Relaxed structures from a DFT study of a Ga vacancy near the interface of SiO2 on the polar faces of Al0.25Ga0.75N

They can include metastable forms and reference structures, such as a clean host or a free molecule. Learned potentials proposed many of the starting structures, and made any amorphous part.

A periodic cell (Al20Ga58H6N75O73Si33, charge +1), relaxed in r2SCAN:
265
Lattice="11.4786 0 0 -0.4415 11.4701 0 0.8757 -0.6175 24.9292" pbc="T T T"
N 8.478 7.133 0.485
N 2.277 8.8 0.47
N 4.602 11.028 0.613
N 9.393 4.113 0.699
N 3.282 5.665 0.722
N 0.146 6.397 0.712
N 5.404 7.888 0.69
N 6.22 4.847 0.754
N 1.865 0.345 0.912
N 7.217 1.866 0.885
N 1.024 3.329 0.894
N 10.741 9.515 0.87
N 7.773 10.286 0.864
N 10.373 1.085 0.986
N 4.116 2.628 1
Ga 8.014 5.364 1.244
Ga 10.275 7.665 1.226
Ga 4.079 9.258 1.222
Ga 11.146 4.651 1.342
Ga 1.911 6.986 1.266
Ga 7.202 8.472 1.297
Al 1.027 9.999 1.336
Ga 6.776 0.046 1.353
Ga 3.715 0.784 1.367
Ga 9.004 2.351 1.419
Ga 2.779 3.93 1.437
Al 5.004 6.133 1.377
Al 0.597 1.59 1.518
Ga 5.896 3.126 1.51
Al 9.477 10.8 1.46
N 8.02 5.404 3.239
N 1.965 6.972 3.246
N 10.251 7.669 3.214
N 7.145 8.451 3.248
N 4.093 9.202 3.217
N 6.755 0.063 3.31
N 11.169 4.643 3.296
N 4.995 6.186 3.28
N 1.038 9.907 3.292
N 9.434 10.746 3.347
N 3.661 0.793 3.38
N 0.646 1.568 3.408
N 8.969 2.368 3.37
N 5.887 3.165 3.429
N 2.801 3.959 3.377
Ga 10.312 1.085 3.934
Ga 9.385 4.181 3.92
Al 6.305 4.944 3.917
Al 3.253 5.719 3.91
Ga 0.166 6.449 3.852
Ga 8.487 7.179 3.878
Al 5.409 7.96 3.857
Al 2.383 8.707 3.934
Ga 7.631 10.237 3.905
Ga 4.563 10.981 3.929
Ga 1.906 0.196 3.975
Ga 7.198 1.844 3.97
Ga 4.1 2.614 3.963
Ga 1.033 3.399 3.955
Ga 10.715 9.419 3.975
N 6.33 4.962 5.814
N 3.236 5.719 5.815
N 0.183 6.485 5.829
N 8.527 7.231 5.83
N 5.454 8.014 5.769
N 2.545 8.637 5.777
N 10.341 1.056 5.877
N 7.198 1.832 5.91
N 4.101 2.618 5.908
N 1 3.43 5.895
N 9.453 4.196 5.871
N 7.62 10.297 5.866
N 4.614 11.009 5.901
N 1.92 0.123 6.13
Ga 10.31 7.863 6.334
Al 11.181 4.729 6.439
Al 1.946 7.008 6.384
Al 4.164 9.237 6.418
Ga 9.454 10.693 6.388
Al 6.786 0.085 6.49
Ga 8.981 2.385 6.453
Ga 5.908 3.188 6.489
Ga 2.793 3.956 6.472
Ga 8.092 5.459 6.503
Ga 5.013 6.248 6.481
Ga 7.188 8.489 6.479
Ga 3.788 0.837 6.569
Ga 0.547 1.681 6.551
N 1.046 10.456 6.751
N 1.174 10.372 8.127
N 11.2 4.719 8.322
N 1.939 7.01 8.297
N 10.322 7.856 8.312
N 4.219 9.288 8.344
N 9.485 10.8 8.332
N 6.801 0.14 8.386
N 9.004 2.413 8.37
N 5.907 3.275 8.444
N 2.833 3.965 8.407
N 7.16 8.515 8.449
N 3.765 0.969 8.488
N 0.668 1.658 8.455
N 8.07 5.486 8.457
N 5.084 6.284 8.483
Ga 2.427 8.805 8.783
Ga 0.127 6.522 8.887
Ga 10.323 1.137 8.978
Ga 7.234 1.947 9.03
Al 4.171 2.761 8.975
Ga 9.44 4.202 9.01
Ga 3.304 5.737 9.022
Ga 10.784 9.582 9.023
Ga 7.692 10.309 8.987
Al 2.048 0.551 9.081
Ga 1.052 3.481 9.062
Al 6.354 5.001 9.127
Ga 8.549 7.286 9.066
Al 5.449 8.041 9.136
Ga 4.614 11.08 9.057
N 2.363 8.8 10.72
N 4.114 2.81 10.804
N 0.165 6.556 10.816
N 10.325 1.162 10.87
N 9.461 4.148 10.918
N 7.736 10.335 10.903
N 2.036 0.465 10.996
N 7.279 1.965 10.98
N 1.015 3.372 10.998
N 3.214 5.805 11.004
N 8.578 7.298 11.009
N 10.889 9.649 10.996
N 4.566 11.076 11.031
N 6.344 4.99 11.087
Al 1.889 7.049 11.095
N 5.361 8.125 11.122
Ga 6.834 0.157 11.526
Ga 11.217 4.742 11.512
Ga 9.469 10.878 11.538
Ga 3.868 1.08 11.557
Al 0.572 1.596 11.566
Al 9.047 2.417 11.558
Ga 5.855 3.144 11.593
Ga 8.191 5.461 11.644
Al 3.957 9.38 11.608
Ga 1.222 10.125 11.572
Ga 2.769 3.976 11.672
Ga 10.366 7.797 11.705
Ga 7.244 8.583 11.663
Ga 4.994 6.266 11.799
O 5.071 1.975 13.026
O 2.648 9.721 13.055
O 11.735 0.946 13.16
O 9.347 2.152 13.24
H 2.822 3.88 13.188
O 11.404 5.236 13.238
H 10.569 7.991 13.213
O 6.983 -0.019 13.292
O 8.713 5.294 13.356
O 7.534 8.939 13.432
O 5.003 6.045 13.616
O 9.111 11.047 13.726
Si 10.322 1.093 13.956
Si 7.513 10.426 14.04
Si 10.1 5.282 14.177
Si 5.21 2.284 14.644
O 3.304 7.719 14.585
O 6.389 3.427 14.73
Si 2.995 9.29 14.659
O 4.359 10.114 14.859
Si 4.157 6.377 14.953
O 3.736 2.734 15.13
O 10.182 4.026 15.183
O 3.016 5.251 15.248
O 10.1 6.591 15.161
O 10.651 1.478 15.484
O 6.902 10.468 15.55
O 5.629 1.039 15.569
O 1.165 3.263 15.662
Si 2.699 3.767 15.822
O 1.882 9.539 15.8
Si 5.359 10.929 15.846
O 7.76 5.605 15.858
Si 11.079 2.981 15.996
Si 7.126 4.093 16.032
O 5.054 6.617 16.319
Si 8.946 6.686 16.275
O 8.628 8.28 16.507
O 10.928 9.648 16.641
O 8.141 3.026 16.701
O 5.918 4.289 17.1
Si 0.973 9.38 17.16
Si 9.477 9.395 17.344
O 4.857 10.561 17.33
O 2.974 3.779 17.391
O 10.62 3.087 17.556
Si 5.585 5.78 17.644
O 8.627 10.755 17.606
O 9.464 6.187 17.726
O 1.08 7.917 17.899
Si 9.061 2.978 18.049
O 1.449 10.517 18.236
O 6.916 6.291 18.466
O 4.384 5.642 18.706
O 8.867 1.597 18.842
Si 3.135 4.604 18.751
O 9.869 8.908 18.843
Si 8.475 0.043 18.936
Si 8.423 5.786 18.906
Si 4.926 10.998 18.892
O 8.564 4.172 19.04
O 1.827 5.529 18.986
O 6.901 -0.091 19.133
O 4.494 0.882 19.119
Si 1.377 7.057 19.274
Si 1.692 -0.381 19.759
O 3.418 3.427 19.811
O 4.452 9.714 19.785
O 2.096 1.175 19.947
O 2.594 7.813 20.019
Si 3.583 1.843 20.078
Si 9.949 9.838 20.181
O 11.199 10.851 20.182
O 8.892 6.497 20.274
O 11.564 6.89 20.262
O 8.663 10.797 20.251
Si 3.269 9.103 20.722
O 2.159 10.276 20.821
Si 10.173 7.121 21.048
O 10.023 8.714 21.324
O 4.307 1.859 21.522
O 5.771 -0.287 22.092
O 3.63 8.644 22.251
Si 5.219 1.122 22.609
O 10.089 6.437 22.552
O 5.344 4.156 23.221
O 6.132 8.608 23.179
O 11.462 4.239 23.293
O 2.74 4.655 23.348
O 1.545 7.273 23.254
O 6.414 1.892 23.403
O 10.188 1.864 23.418
O 8.766 4.056 23.397
O 7.386 6.222 23.395
O 4.659 6.573 23.549
Ga 6.002 10.348 23.533
O 1.546 0.853 23.557
Si 2.684 8.349 23.555
O 8.721 8.3 23.582
O 7.749 10.876 23.596
Ga 7.002 3.669 23.73
Ga 1.179 5.53 23.678
Si 8.944 6.711 23.668
O 1.977 9.826 23.688
O 10.336 10.314 23.657
O 4.118 0.604 23.766
Si 10.196 3.416 23.807
Si 4.192 5.032 23.844
Si 6.133 7.199 23.84
Ga 11.282 0.553 23.918
Si 8.857 9.825 24.018
Si 2.708 -0.105 24.071
H 8.058 1.224 24.788
H 1.922 2.664 24.798
H 11.578 9.006 24.778
H 5.085 2.02 24.913

A periodic cell (Al20Ga58H6N75O73Si33, charge +1), relaxed in r2SCAN:
265
Lattice="11.4786 0 0 -0.4415 11.4701 0 0.8757 -0.6175 24.9292" pbc="T T T"
N 8.544 7.145 0.489
N 2.345 8.805 0.47
N 4.671 11.027 0.61
N 9.451 4.123 0.699
N 0.214 6.412 0.74
N 5.464 7.904 0.711
N 6.287 4.86 0.759
N 3.335 5.687 0.755
N 7.838 10.298 0.847
N 1.926 0.372 0.88
N 10.421 1.102 0.93
N 7.274 1.873 0.874
N 1.08 3.356 0.866
N 10.812 9.534 0.866
N 4.179 2.661 0.96
Ga 10.342 7.682 1.239
Ga 3.788 0.812 1.313
Ga 8.079 5.377 1.255
Ga 1.97 7.011 1.311
Ga 7.275 8.488 1.303
Ga 4.131 9.266 1.25
Al 1.111 10.024 1.313
Ga 6.847 0.052 1.355
Ga 9.064 2.357 1.415
Ga 2.831 3.936 1.442
Ga 11.203 4.661 1.357
Al 5.067 6.139 1.389
Al 9.538 10.827 1.44
Al 0.639 1.615 1.466
Ga 5.957 3.134 1.504
N 8.09 5.423 3.249
N 10.336 7.692 3.224
N 1.167 9.941 3.247
N 6.84 0.06 3.309
N 3.77 0.818 3.291
N 0.67 1.601 3.332
N 11.224 4.652 3.309
N 5.059 6.182 3.29
N 2.026 6.995 3.323
N 7.229 8.463 3.254
N 4.147 9.194 3.281
N 9.5 10.777 3.313
N 9.029 2.373 3.363
N 5.957 3.168 3.42
N 2.854 3.954 3.38
Al 5.5 7.952 3.849
Ga 1.99 0.28 3.91
Ga 9.438 4.177 3.929
Al 6.376 4.94 3.919
Al 3.317 5.704 3.918
Ga 0.212 6.445 3.886
Ga 8.576 7.198 3.896
Ga 10.842 9.485 3.88
Ga 7.73 10.249 3.928
Ga 4.636 11.006 3.909
Ga 10.376 1.093 3.956
Ga 7.266 1.846 3.974
Ga 4.171 2.609 3.954
Ga 1.078 3.383 3.963
Al 2.428 8.736 4.021
N 5.561 7.975 5.749
N 2.019 0.442 5.807
N 6.389 4.935 5.815
N 3.302 5.663 5.827
N 10.693 9.467 5.773
N 10.373 1.092 5.905
N 7.254 1.826 5.914
N 4.175 2.593 5.899
N 1.035 3.392 5.903
N 9.482 4.18 5.88
N 0.23 6.396 5.88
N 8.602 7.215 5.855
N 7.694 10.299 5.9
N 4.689 11.009 5.872
N 2.594 8.582 5.984
Al 1.978 6.843 6.415
Al 4.345 9.238 6.371
Al 6.84 0.088 6.496
Ga 3.748 0.775 6.516
Ga 0.668 1.555 6.539
Ga 9.033 2.374 6.48
Ga 5.956 3.159 6.496
Ga 2.832 3.877 6.453
Al 11.214 4.638 6.454
Ga 8.136 5.437 6.518
Ga 5.084 6.218 6.47
Ga 10.382 7.74 6.471
Ga 7.282 8.487 6.503
Ga 9.521 10.765 6.505
Ga 2.414 8.836 8.003
N 11.206 4.605 8.338
N 4.28 9.264 8.282
N 6.826 0.116 8.394
N 9.028 2.361 8.405
N 2.84 3.891 8.387
N 1.936 6.95 8.409
N 10.298 7.8 8.419
N 3.71 0.873 8.475
N 0.731 1.486 8.499
N 5.906 3.229 8.453
N 8.081 5.446 8.475
N 5.116 6.253 8.452
N 7.178 8.493 8.472
N 9.556 10.739 8.458
Ga 11.509 6.407 8.89
Ga 10.362 1.09 9.046
Ga 7.249 1.916 9.049
Al 4.159 2.676 8.961
Ga 9.433 4.144 9.043
Ga 3.367 5.643 8.982
Ga 7.717 10.288 9.026
Ga 4.617 11.054 9.024
Ga 1.076 3.358 9.068
Al 6.358 4.965 9.126
Ga 8.529 7.249 9.121
Al 5.437 8.024 9.108
N 1.396 9.849 9.23
Al 2.071 0.367 9.269
Ga 10.83 9.49 9.258
N 2.075 9.119 10.493
Al 1.853 7.184 10.552
N 4.079 2.834 10.791
N 0.135 6.584 10.807
N 10.305 1.169 10.945
N 3.167 5.904 10.914
N 7.673 10.345 10.94
N 7.256 1.975 11.002
N 0.995 3.387 11.013
N 9.442 4.157 10.952
N 4.518 11.125 11.011
N 6.298 5.007 11.085
N 8.509 7.294 11.065
N 5.255 8.156 11.08
N 2.011 0.525 11.19
N 10.764 9.637 11.248
Ga 6.777 0.17 11.54
Ga 11.22 4.779 11.509
Al 3.839 9.45 11.463
Ga 3.834 1.132 11.623
Al 9.019 2.428 11.605
Ga 5.821 3.163 11.571
Ga 2.74 4.063 11.63
Ga 9.377 10.897 11.641
Al 0.538 1.639 11.668
Ga 8.137 5.454 11.672
Ga 7.163 8.597 11.677
Ga 4.912 6.298 11.778
Ga 10.318 7.754 11.786
Ga 1.076 10.207 11.78
O 5.035 1.987 13.026
O 2.582 9.535 12.971
H 2.856 4.024 13.148
O 11.667 0.95 13.248
O 6.921 -0.003 13.311
O 9.281 2.153 13.296
O 11.34 5.174 13.261
H 10.48 7.777 13.312
O 8.644 5.233 13.387
O 7.454 8.944 13.449
O 4.951 6.056 13.598
O 9.026 11.053 13.8
Si 10.244 1.095 14.028
Si 7.423 10.425 14.069
Si 10.042 5.237 14.196
Si 5.153 2.29 14.647
Si 2.945 9.254 14.627
O 3.318 7.715 14.703
O 6.323 3.434 14.757
O 4.231 10.205 14.771
Si 4.142 6.346 14.969
O 3.658 2.712 15.094
O 10.132 4.011 15.234
O 10.044 6.558 15.169
O 2.989 5.23 15.262
O 5.573 1.056 15.586
O 10.584 1.471 15.555
O 6.78 10.438 15.565
O 1.115 3.259 15.703
O 1.803 9.542 15.733
Si 2.657 3.749 15.83
Si 5.242 10.935 15.82
O 7.712 5.574 15.882
Si 11.034 2.973 16.049
Si 7.085 4.061 16.063
O 5.054 6.546 16.331
Si 8.893 6.658 16.289
O 8.575 8.253 16.501
O 10.881 9.615 16.605
O 8.112 2.993 16.711
Si 0.931 9.368 17.119
O 5.905 4.237 17.163
Si 9.437 9.372 17.318
O 4.705 10.534 17.282
O 2.981 3.733 17.39
O 10.581 3.083 17.609
O 8.603 10.743 17.565
Si 5.56 5.736 17.677
O 9.423 6.165 17.738
O 1.064 7.909 17.863
Si 9.015 2.955 18.073
O 1.399 10.507 18.201
O 6.882 6.271 18.498
Si 3.097 4.572 18.749
O 4.351 5.605 18.73
O 8.813 1.567 18.85
O 9.832 8.887 18.816
Si 4.855 10.982 18.838
Si 8.423 0.01 18.893
O 1.783 5.502 18.93
Si 8.39 5.765 18.926
O 6.845 -0.14 19.021
O 4.46 0.884 19.082
O 8.513 4.149 19.059
Si 1.359 7.036 19.231
Si 1.644 -0.419 19.738
O 3.342 3.401 19.826
O 4.398 9.719 19.762
O 2.085 1.12 19.973
O 2.599 7.755 19.976
Si 3.559 1.819 20.075
Si 9.901 9.824 20.15
O 11.137 10.856 20.138
O 11.552 6.892 20.23
O 8.591 10.753 20.212
O 8.882 6.473 20.287
Si 3.236 9.058 20.688
O 2.075 10.183 20.788
Si 10.171 7.115 21.034
O 10.001 8.708 21.298
O 4.341 1.839 21.49
O 5.841 -0.284 22.077
O 3.65 8.614 22.205
O 10.121 6.442 22.543
Si 5.275 1.127 22.578
O 6.162 8.61 23.178
O 5.388 4.157 23.263
O 11.517 4.267 23.3
O 1.59 7.279 23.269
O 6.474 1.912 23.351
O 10.251 1.889 23.388
O 8.825 4.078 23.399
O 2.794 4.658 23.376
O 7.429 6.225 23.415
O 1.603 0.846 23.512
Si 2.747 8.342 23.547
Ga 6.061 10.351 23.53
O 4.708 6.581 23.567
O 8.759 8.3 23.582
O 10.39 10.315 23.619
O 7.807 10.88 23.575
O 4.184 0.607 23.742
Ga 7.063 3.688 23.73
Ga 1.239 5.541 23.706
Si 8.992 6.713 23.675
O 2.06 9.826 23.678
Si 10.256 3.433 23.807
Ga 11.332 0.561 23.877
Si 4.241 5.045 23.878
Si 6.182 7.21 23.859
Si 2.767 -0.095 24.046
Si 8.915 9.828 24.001
H 8.119 1.226 24.777
H 1.986 2.728 24.77
H 11.647 9.01 24.773
H 5.141 2.084 24.874

A periodic cell (Al20Ga58H6N75O73Si33, charge +1), relaxed in r2SCAN:
265
Lattice="11.4786 0 0 -0.4415 11.4701 0 0.8757 -0.6175 24.9292" pbc="T T T"
N 2.283 8.82 0.424
N 8.477 7.162 0.474
N 4.609 11.048 0.566
N 9.384 4.142 0.671
N 6.224 4.881 0.734
N 3.28 5.698 0.698
N 0.14 6.426 0.675
N 5.409 7.915 0.662
N 1.017 3.377 0.835
N 10.739 9.544 0.825
N 7.766 10.306 0.823
N 1.858 0.394 0.853
N 10.357 1.121 0.916
N 7.206 1.89 0.855
N 4.113 2.682 0.947
Ga 8.014 5.394 1.236
Ga 1.9 7.012 1.231
Ga 10.275 7.693 1.201
Ga 4.081 9.284 1.184
Ga 6.777 0.069 1.328
Ga 3.724 0.83 1.281
Ga 11.136 4.683 1.316
Ga 7.201 8.498 1.284
Al 1.036 10.046 1.252
Al 0.579 1.639 1.44
Ga 8.994 2.379 1.386
Ga 2.766 3.963 1.411
Al 5 6.163 1.357
Al 9.47 10.839 1.403
Ga 5.892 3.157 1.485
N 8.012 5.443 3.229
N 1.948 6.996 3.213
N 10.257 7.707 3.184
N 7.141 8.479 3.239
N 4.096 9.225 3.18
N 1.085 9.969 3.181
N 6.758 0.083 3.286
N 3.703 0.842 3.266
N 0.605 1.632 3.309
N 8.951 2.401 3.335
N 2.784 3.989 3.348
N 11.149 4.677 3.268
N 4.983 6.215 3.262
N 9.425 10.794 3.284
N 5.885 3.2 3.4
Ga 0.148 6.472 3.841
Al 5.4 7.987 3.842
Ga 10.776 9.492 3.835
Ga 1.925 0.294 3.87
Ga 10.301 1.12 3.907
Ga 4.093 2.643 3.925
Ga 1.01 3.425 3.93
Ga 9.369 4.206 3.905
Al 6.292 4.973 3.903
Al 3.237 5.746 3.887
Ga 8.496 7.219 3.864
Al 2.376 8.74 3.853
Ga 7.646 10.267 3.889
Ga 4.554 11.011 3.892
Ga 7.187 1.87 3.95
N 2.546 8.59 5.714
N 10.568 9.459 5.726
N 1.959 0.504 5.771
N 10.289 1.125 5.848
N 6.291 4.979 5.804
N 3.209 5.745 5.798
N 0.158 6.445 5.826
N 8.477 7.238 5.826
N 5.402 8.03 5.765
N 7.167 1.85 5.89
N 4.092 2.663 5.87
N 0.966 3.456 5.867
N 9.411 4.219 5.859
N 7.589 10.316 5.856
N 4.586 11.02 5.865
Ga 8.952 2.407 6.445
Al 11.147 4.704 6.44
Al 1.894 6.987 6.41
Ga 10.284 7.732 6.428
Al 4.123 9.276 6.448
Ga 9.416 10.802 6.426
Al 6.738 0.106 6.474
Ga 3.685 0.832 6.481
Ga 0.578 1.621 6.47
Ga 5.876 3.193 6.482
Ga 2.751 3.954 6.452
Ga 8.046 5.457 6.501
Ga 4.979 6.255 6.494
Ga 7.161 8.519 6.483
N 11.15 4.697 8.327
N 1.898 6.985 8.311
N 6.725 0.128 8.367
N 3.653 0.917 8.422
N 0.609 1.621 8.405
N 8.947 2.402 8.368
N 5.838 3.243 8.435
N 2.785 3.941 8.388
N 10.232 7.769 8.375
N 7.105 8.497 8.449
N 4.152 9.257 8.359
N 9.387 10.805 8.36
N 7.999 5.451 8.455
N 5.028 6.265 8.492
N 1.016 10.134 8.801
Al 4.094 2.701 8.949
Ga 0.098 6.49 8.924
Ga 2.362 8.777 8.893
Al 1.937 0.455 9.042
Ga 10.281 1.129 8.975
Ga 7.177 1.925 9.021
Ga 1.003 3.43 9.027
Ga 9.385 4.183 9.007
Ga 3.242 5.71 9.038
Ga 10.692 9.543 8.988
Ga 7.613 10.305 8.991
Ga 4.528 11.066 9.035
Al 6.284 4.965 9.128
Ga 8.472 7.242 9.076
Al 5.391 8.027 9.152
N 4.062 2.752 10.787
N 0.129 6.533 10.848
N 10.281 1.145 10.878
N 9.408 4.127 10.919
N 2.356 8.714 10.896
N 7.654 10.312 10.901
N 1.972 0.488 11.002
N 7.231 1.933 10.971
N 0.966 3.364 10.97
N 3.172 5.752 11.028
N 8.499 7.244 11.028
N 10.71 9.573 11.042
N 4.506 11.053 11.002
N 6.287 4.945 11.088
N 5.332 8.096 11.135
Al 1.851 6.989 11.234
Ga 1.07 10.107 11.158
Ga 6.756 0.131 11.518
Ga 3.794 1.024 11.549
Ga 11.168 4.71 11.5
Al 0.527 1.605 11.567
Al 8.991 2.393 11.554
Ga 5.797 3.098 11.586
Ga 9.373 10.872 11.555
Ga 2.728 3.918 11.661
Ga 8.12 5.409 11.659
Ga 10.278 7.746 11.669
Ga 7.192 8.562 11.675
Al 3.952 9.37 11.725
Ga 4.955 6.241 11.806
O 5.076 1.968 13.031
O 11.701 1.094 13.194
H 2.762 3.777 13.18
O 11.357 5.242 13.225
H 10.448 7.897 13.22
O 3.028 9.698 13.224
O 6.915 -0.129 13.279
O 9.253 2.173 13.252
O 8.674 5.244 13.369
O 7.611 8.914 13.429
O 5.004 6.04 13.622
O 9.104 11.082 13.654
Si 10.277 1.148 13.951
Si 7.542 10.41 14.019
Si 10.066 5.258 14.183
Si 5.225 2.204 14.661
O 3.238 7.593 14.743
O 6.398 3.35 14.813
Si 3.156 9.199 14.778
Si 4.174 6.297 14.989
O 10.065 6.59 15.142
O 3.747 2.615 15.172
O 10.213 4.026 15.207
O 3.072 5.128 15.245
O 4.587 9.79 15.196
O 5.621 0.912 15.522
O 10.584 1.478 15.499
O 7.075 10.516 15.563
O 1.185 3.192 15.685
Si 2.728 3.671 15.848
O 1.95 9.553 15.822
O 7.79 5.541 15.905
Si 5.517 10.863 15.943
Si 11.094 2.955 16.014
Si 7.155 4.022 16.098
O 5.113 6.516 16.331
Si 8.951 6.664 16.308
O 8.654 8.259 16.566
O 10.942 9.665 16.673
O 8.191 2.969 16.761
O 5.977 4.221 17.195
Si 1.011 9.402 17.154
O 3.008 3.73 17.417
Si 9.499 9.388 17.398
O 5.155 10.635 17.48
O 10.674 3.084 17.579
Si 5.638 5.73 17.681
O 9.511 6.157 17.74
O 8.608 10.714 17.724
O 1.102 7.942 17.909
Si 9.128 2.952 18.102
O 1.489 10.542 18.228
O 6.968 6.262 18.497
O 4.424 5.625 18.73
Si 3.163 4.602 18.75
O 8.997 1.58 18.92
O 1.868 5.55 18.942
Si 8.479 5.766 18.934
O 9.928 8.89 18.885
Si 5.488 -0.412 19.026
Si 8.541 0.046 19.067
O 8.626 4.154 19.083
O 4.541 0.905 19.17
Si 1.424 7.071 19.264
O 6.981 0.027 19.397
Si 1.743 -0.363 19.748
O 3.424 3.454 19.844
O 4.533 9.734 19.837
O 2.124 1.197 19.941
O 2.645 7.832 20.005
Si 3.602 1.872 20.094
Si 10.033 9.82 20.221
O 11.26 10.856 20.191
O 8.956 6.494 20.29
O 11.633 6.858 20.275
O 8.747 10.77 20.355
Si 3.318 9.118 20.719
O 2.22 10.301 20.807
Si 10.247 7.104 21.062
O 10.143 8.694 21.357
O 4.311 1.902 21.544
O 5.789 -0.251 22.079
O 3.655 8.665 22.253
Si 5.233 1.153 22.604
O 10.133 6.431 22.572
O 6.157 8.619 23.136
O 5.346 4.163 23.211
O 1.55 7.292 23.215
O 11.487 4.229 23.269
O 2.745 4.682 23.322
O 6.432 1.926 23.387
O 10.167 1.89 23.378
O 8.777 4.094 23.363
O 7.401 6.234 23.375
O 1.542 0.872 23.485
O 4.682 6.583 23.512
O 8.738 8.312 23.542
Si 2.683 8.367 23.531
Ga 6.011 10.353 23.509
O 8.195 -0.576 23.552
Ga 1.177 5.551 23.643
O 10.334 10.335 23.62
O 4.128 0.613 23.743
Ga 7.018 3.717 23.713
Si 8.96 6.725 23.656
O 1.97 9.844 23.661
Si 10.199 3.44 23.78
Si 4.196 5.054 23.822
Si 6.149 7.216 23.811
Ga 11.274 0.581 23.852
Si 2.7 -0.077 24.019
Si 8.855 9.839 23.977
H 1.921 2.747 24.738
H 11.563 9.022 24.732
H 8.045 1.247 24.758
H 5.086 2.113 24.863
